Computed values

Calculations on B1 hafnium carbide with DFT-PBEsol yield a bulk modulus B$_{0}$ of 255 GPa. In the lab, HfC (Fm-3m) shows a bulk modulus of 242 GPa (B1 NaCl, 298 K).
Calculations on AlAs$_{2}$In$_{2}$N (I$\bar{4}$m2) with DFT-PBEsol yield a bulk modulus B$_{0}$ of 79 GPa.
Calculations on rhombohedral aluminum carbide (R$\bar{3}$m) ((0001)-plane biaxial strain: +1%) with DFT-PBEsol yield a bulk modulus B$_{0}$ of 155 GPa. In experiments on unstrained Al4C3 (R-3m), the bulk modulus is 233 GPa.
Calculations on LiIrGa2 (Fm-3m) with DFT-PBEsol yield a bulk modulus B$_{0}$ of 140 GPa.
With PET-OMAD-S (machine-learned potential), we obtain for Al$_{2}$N$_{3}$Sc (P3m1) a bulk modulus B$_{0}$ of 172 GPa.
With PET-OMat-S (machine-learned potential), we obtain for NiRuSi$_{2}$ (P4/mmm) a bulk modulus B$_{0}$ of 208 GPa.
With CHGNet 0.3.0 (machine-learned potential), we obtain for ordered W$_{0.75}$Mo$_{0.25}$ (P4/mmm) a bulk modulus B$_{0}$ of 310 GPa.
Calculations on CuSn (P6$_{3}$/mmc) (cell parameters taken from AlCu) with DFT-PBEsol yield a bulk modulus B$_{0}$ of 341 GPa.